Task: estimate the HSE06 result for Zn on Mg's site in Mg3CdTe4 (space group P-43m) (an ordered alloy).
Answer: nearest-neighbour distance dNN of Zn (neighbour: Te), charge 0 2.68 angstrom and Zn off-site displacement, q = 0 0.00 angstrom